Simulation summary

At the DFT-r2SCAN level, tetragonal TaFeIr$_{2}$ (space group P4/mmm) shows an incompressibility of 278 GPa.